When Ba4ZrRu3O12 (space group R-3m) is calculated with DFT-r2SCAN, the a-axis length is 5.813 angstrom, the c lattice constant is 28.79 angstrom, the mass density is 6.715 g/cm³, the average nearest-neighbor distance is 2.171 angstrom and the mean Ru–neighbor distance (6 nearest neighbors) is 1.999 angstrom. When TiNa4O4 (space group P-1) is calculated with DFT-r2SCAN, the a-axis length is 5.727 angstrom, the unit-cell edge length b is 5.740 angstrom and the c lattice constant is 8.653 angstrom. When Sn4Cu2ZrHf (space group P4mm) is calculated with DFT-r2SCAN, the a-axis length is 4.159 angstrom and the c lattice constant is 9.198 angstrom. We ran DFT-r2SCAN on the N_O defect (next to 2 Bi and 1 In) in BiInO4 (space group P2/c) (1 of 16 replaced) and found that its a-axis length is 4.932 angstrom, its unit-cell edge length b is 5.923 angstrom, its c lattice constant is 5.428 angstrom, its ⟨dNN⟩ (dopant site, 3-fold coordination) is 2.201 angstrom and its relative change in mean atomic volume is 1.159 %. We ran DFT-PBEsol on the Er_Y defect in BiY2O2 (space group I4/mmm) (1 of 10 replaced) and found that its a-axis length is 3.833 angstrom, its c lattice constant is 13.43 angstrom, its ⟨dNN⟩ (dopant site, 4-fold coordination) is 2.234 angstrom and its relative change in mean atomic volume is 0.434 %. We ran DFT-r2SCAN on La6GeTe3S2 (space group C2/m) and found that its a-axis length is 7.583 angstrom, its unit-cell edge length b is 13.11 angstrom and its c lattice constant is 7.842 angstrom. When AlRu4Nb3 (space group P4/mmm) is calculated with DFT-r2SCAN, the a-axis length is 3.084 angstrom and the c lattice constant is 12.80 angstrom. We ran DFT-r2SCAN on Mn2TaHf (space group Fm-3m) and found that its a-axis length is 6.184 angstrom, its mass density is 13.18 g/cm³, its average nearest-neighbor distance is 2.678 angstrom and its mean Mn–neighbor distance (8 nearest neighbors) is 2.678 angstrom. When Fe substituting for Zn (site 3 of 3) in Zn5S2Se3 (space group Cm) (1 in 15) is calculated with DFT-r2SCAN, the a-axis length is 6.811 angstrom, the unit-cell edge length b is 19.63 angstrom, the c lattice constant is 3.920 angstrom, the ⟨dNN⟩ (dopant site, 4-fold coordination) is 2.420 angstrom and the relative change in mean atomic volume is 0.087 %. When a vanadium-for-manganese substitution in ordered Zr0.5Ti1.5Mn (space group P4/mmm) (1 of 8 replaced) is calculated with DFT-r2SCAN, the a-axis length is 3.052 angstrom, the c lattice constant is 10.27 angstrom, the ⟨dNN⟩ (dopant site, 8-fold coordination) is 2.672 angstrom and the relative change in mean atomic volume is 3.112 %. We ran DFT-HSE06 on P substituting for S in Na2BeS2 (space group C2/c) (1 in 12) and found that its a-axis length is 8.138 angstrom, its unit-cell edge length b is 11.28 angstrom, its c lattice constant is 5.504 angstrom, its ⟨dNN⟩ (dopant site, 2-fold coordination) is 2.192 angstrom and its relative change in mean atomic volume is 0.997 %. We ran DFT-r2SCAN on the Si_N defect (site 3 of 7) in Sc4Y3N7 (space group Imm2) (1 of 14 replaced) and found that its a-axis length is 3.349 angstrom, its unit-cell edge length b is 4.768 angstrom, its c lattice constant is 23.54 angstrom, its ⟨dNN⟩ (dopant site, 6-fold coordination) is 2.535 angstrom and its relative change in mean atomic volume is 4.679 %. When TiMo2Ga2 (space group P4/mbm) is calculated with DFT-r2SCAN, the a-axis length is 6.691 angstrom, the c lattice constant is 3.421 angstrom, the mass density is 8.224 g/cm³, the average nearest-neighbor distance is 2.512 angstrom and the minimum interatomic distance is 2.426 angstrom. We ran DFT-r2SCAN on the Nb_V defect in B2 RuV (1 of 16 replaced) and found that its a-axis length is 2.999 angstrom, its ⟨dNN⟩ (dopant site, 8-fold coordination) is 2.703 angstrom and its relative change in mean atomic volume is 1.261 %. We ran DFT-HSE06 on the Ti_Al defect (site 2 of 2) in Al2CaO4 (space group P2_1/m) (1 of 16 replaced) and found that its a-axis length is 5.573 angstrom, its unit-cell edge length b is 3.792 angstrom, its c lattice constant is 7.049 angstrom, its ⟨dNN⟩ (dopant site, 6-fold coordination) is 1.994 angstrom and its relative change in mean atomic volume is 1.277 %. We ran DFT-r2SCAN on Sn4MoNb (space group I4/mcm) and found that its a-axis length is 6.833 angstrom and its c lattice constant is 11.22 angstrom. We ran DFT-r2SCAN on Ti2N2O (space group Cmc2_1) and found that its a-axis length is 10.04 angstrom, its unit-cell edge length b is 6.013 angstrom, its c lattice constant is 5.418 angstrom, its mass density is 2.837 g/cm³, its average nearest-neighbor distance is 1.847 angstrom and its mean O–neighbor distance (2 nearest neighbors) is 1.813 angstrom. We ran DFT-HSE06 on Al2In2BP5 (space group Cm) and found that its a-axis length is 12.62 angstrom, its unit-cell edge length b is 3.814 angstrom, its c lattice constant is 9.508 angstrom, its mass density is 3.694 g/cm³, its average nearest-neighbor distance is 2.251 angstrom and its β (conventional cell) is 118.0 °. We ran DFT-r2SCAN on Co substituting for Ru (14-fold site) in Ru6GeSi5 (space group Pmmm) (1 in 12) and found that its a-axis length is 2.921 angstrom, its unit-cell edge length b is 5.848 angstrom, its c lattice constant is 8.756 angstrom, its ⟨dNN⟩ (dopant site, 14-fold coordination) is 2.685 angstrom and its relative change in mean atomic volume is -0.836 %. We ran DFT-HSE06 on the Cu_In defect (site 1 of 2) in monoclinic VInO4 (space group C2/m) (1 of 4 replaced) and found that its a-axis length is 10.26 angstrom, its unit-cell edge length b is 9.239 angstrom, its c lattice constant is 6.955 angstrom, its ⟨dNN⟩ (dopant site, 6-fold coordination) is 2.058 angstrom and its relative change in mean atomic volume is -3.819 %. We ran DFT-PBEsol on beta-TiBa2O4 and found that its a-axis length is 6.103 angstrom, its unit-cell edge length b is 7.614 angstrom, its c lattice constant is 11.74 angstrom and its β (conventional cell) is 117.3 °. We ran DFT-HSE06 on Bi substituting for Zn in KZnB3O6 (space group P-1) (1 in 4) and found that its a-axis length is 7.005 angstrom, its unit-cell edge length b is 6.905 angstrom, its c lattice constant is 7.100 angstrom, its ⟨dNN⟩ (dopant site, 4-fold coordination) is 2.416 angstrom and its relative change in mean atomic volume is 2.907 %. We ran DFT-PBEsol on AlAg2AsS4 (space group P1) and found that its a-axis length is 5.026 angstrom, its unit-cell edge length b is 5.967 angstrom and its c lattice constant is 6.432 angstrom. We ran DFT-r2SCAN on Te substituting for Sb in In4AlP3Sb2 (space group I-4m2) (1 in 6) and found that its a-axis length is 4.319 angstrom, its c lattice constant is 30.62 angstrom, its ⟨dNN⟩ (dopant site, 4-fold coordination) is 2.826 angstrom and its relative change in mean atomic volume is 1.262 %.